At the r²SCAN with HSE06 band edges level, N on C's site in T2-MgAl2C2 (P-3m1) (in the growth that favours it most) shows a defect formation energy at the valence band maximum (q = +1) of -0.40 eV, a defect formation energy at the valence band maximum (q = 0) of 2.08 eV and a defect formation energy at the valence band maximum (q = -1) of 5.18 eV.
At the r²SCAN with HSE06 band edges level, In on Ge's site in Ge3Si13 (P1) (site 1a at 0.5 0.82 0.06, in the growth that favours it most) shows a defect formation energy at the valence band maximum (q = 0) of 1.57 eV and a defect formation energy at the valence band maximum (q = -1) of 1.65 eV.